| Crystal | Case | Method | Remark | Distance from the F atom to its nearest neighbour, Ta (charge +5) [Å] |
|---|---|---|---|---|
| anosovite-type Ta3N5 | F_i | DD-RSH-CAM | the guest may have taken a host atom's site | 2.14 |